LDA + Kubo-Greenwood on PBEsol geometries run on elemental tantalum in Im-3m, randomly distributed substitutional Ar on Ta sites, concentration of 6.0 per 100 host sites, no thermal vibrations, isotropic average (remark: many defects may have changed form on relaxing) finished: electrical resistivity in the T → 0 limit = 43.2 μΩ cm, specific residual resistivity of the defects ρ_0/c = 7.2 μΩ cm per % of sites
r2SCAN + Kubo-Greenwood on PBEsol geometries run on Ni3Al in Pm-3m, randomly placed Al atoms on Ni sites, 12.0 per 100 lattice sites, or 16% of the Ni sites, begun with parallel moments, atoms at rest, averaged over directions, two spin channels in parallel (remark: spin-orbit coupling, which is left out, would probably raise it; any ferromagnetism of this host is weak, and may not be real; this functional tends to overestimate metals' moments) finished: electrical resistivity in the T → 0 limit = 149 μΩ cm, specific residual resistivity of the defects ρ_0/c = 12 μΩ cm per % of sites
PBEsol + Kubo-Greenwood run on nickel monoaluminide in Pm-3m, randomly distributed substitutional S on Al sites, c = 11.8/100 per lattice site, or 24% relative to Al sites only, static ions, directional average (remark: the lattice partly rebuilt itself on relaxing; not fully relaxed) finished: electrical resistivity in the T → 0 limit = 126 μΩ cm, specific residual resistivity of the defects ρ_0/c = 11 μΩ cm per % of sites
PBEsol + Kubo-Greenwood run on W in Im-3m, randomly placed I atoms on W sites, 6.0 per 100 lattice sites, atoms at rest, averaged over directions (remark: spin-orbit coupling, which is left out, would probably raise it) finished: electrical resistivity in the T → 0 limit = 59.1 μΩ cm, specific residual resistivity of the defects ρ_0/c = 9.8 μΩ cm per % of sites
LDA + Kubo-Greenwood on PBEsol geometries run on non-crystalline Ti48B12N40, static configuration from a melt quench (remark: the same calculation in r2SCAN missed its lab check on glasses; some light atoms bonded to each other; a learned potential made the glass) finished: residual (temperature-independent) part of the resistivity = 259 μΩ cm
LDA + Kubo-Greenwood on PBEsol geometries run on amorphous Mo60Si15O25, melt-quenched, atoms at rest (remark: the same calculation in r2SCAN missed its lab check on glasses; a learned potential made the glass) finished: residual (temperature-independent) part of the resistivity = 223 μΩ cm
LDA + Kubo-Greenwood on PBEsol geometries run on copper dialuminide in I4/mcm, randomly distributed substitutional Ag on Al sites, c = 6.2/100 per lattice site, or 9% relative to Al sites only, static ions, directional average finished: electrical resistivity in the T → 0 limit = 16.4 μΩ cm, specific residual resistivity of the defects ρ_0/c = 2.6 μΩ cm per % of sites
PBEsol + Kubo-Greenwood run on titanium(III) nitride in Fm-3m, randomly distributed substitutional B on N sites, c = 2.9/100 per lattice site, or 6% relative to N sites only, static ions, directional average finished: electrical resistivity in the T → 0 limit = 5.5 μΩ cm, specific residual resistivity of the defects ρ_0/c = 1.9 μΩ cm per % of sites
LDA + Kubo-Greenwood on PBEsol geometries run on iridium in Fm-3m, randomly distributed substitutional As on Ir sites, concentration of 2.9 per 100 host sites, no thermal vibrations, isotropic average (remark: spin-orbit coupling, which is left out, would probably raise it) finished: electrical resistivity in the T → 0 limit = 14.4 μΩ cm, specific residual resistivity of the defects ρ_0/c = 5.0 μΩ cm per % of sites
r2SCAN + Kubo-Greenwood on PBEsol geometries run on copper in Fm-3m, randomly distributed substitutional Mo on Cu sites, 5.8 defects per 100 lattice sites, initialized ferromagnetically, no phonons, orientationally averaged, Mott two-current model without spin mixing (remark: spin mixing could raise it; this functional tends to overestimate metals' moments; relaxed without spin) finished: electrical resistivity in the T → 0 limit = 88.8 μΩ cm, specific residual resistivity of the defects ρ_0/c = 15 μΩ cm per % of sites